According to r2SCAN + transition-state theory with a kT/h prefactor, a 2Si+1Ga-backed N dangling-bond trap near Si3N4 on polar-face Al0.25Ga0.75N (1.5 Å into the amorphous Si3N4 from interface 1, the metal face, (0001), of Al0.25Ga0.75N against Si3N4, total charge 0, reaction: N-H → bare N + H on a nearby anion) (remark: one path at one site in one model; not checked against measurements) has a log10 of the zero-point-corrected forward rate per second (at 125 °C) of 10.3 and a log10 of the zero-point-corrected forward rate per second (at 400 °C) of 11.6. At the HISS + transition-state theory with a kT/h prefactor level, a near-interfacial O vacancy in the am-Al2O3/SnO(001) heterostructure (2.7 Å into the amorphous Al2O3 from interface 1, total charge 0, reaction: the O vacancy + H2 → 2 H on its cations) (remark: one path at one site in one model; not checked against measurements) shows a log10 of the zero-point-corrected forward rate per second (at 125 °C) of 6.3 and a log10 of the zero-point-corrected forward rate per second (at 400 °C) of 9.2.